First-principles data

crystal, space group, functional, remark, result, lab value
scheelite-type yttrium orthovanadate, "I4₁/a, no. 88", r2SCAN shifted to the HSE06 gap, -, zero-frequency electronic refractive index 2.16; clamped-ion dielectric permittivity ε(∞) 4.65; refractive index at a wavelength of 589 nm 2.22; static electronic birefringence 0.112; birefringence at 589 nm 0.125; νd 25, "YVO4 (tetragonal, I41/amd): size of the birefringence = 0.23 (single crystal, at 589 nm); YVO4 (zircon type, I41/amd): refractive index = 1.98 (at 589 nm, synthetic)"
double perovskite TaDyBa₂O₆, "Fm3̄m, no. 225", r2SCAN shifted to the HSE06 gap, 4f levels left out, zero-frequency electronic refractive index 2.01; clamped-ion dielectric permittivity ε(∞) 4.04; refractive index at a wavelength of 589 nm 2.05; νd 37; photon energy hν at the 1 per micron onset of direct absorption 5.17 eV; calculated absorption edge offset above Eg 0.20 eV, -
rhombohedral NiTiP₂O₈, "R3, no. 146", r2SCAN+U shifted to the HSE06 gap, -, zero-frequency electronic refractive index 1.85; clamped-ion dielectric permittivity ε(∞) 3.41; refractive index at a wavelength of 589 nm 1.90; static electronic birefringence 0.021; birefringence at 589 nm 0.019; νd 22, -
monoclinic AlTeS₃, "P2₁/c, no. 14", r2SCAN+rVV10 shifted to the HSE06 gap, -, zero-frequency electronic refractive index 3.99; clamped-ion dielectric permittivity ε(∞) 15.9; refractive index at a wavelength of 589 nm 2.32; static electronic birefringence 2.930; birefringence at 589 nm 1.618; photon energy hν at the 1 per micron onset of direct absorption 0.78 eV, -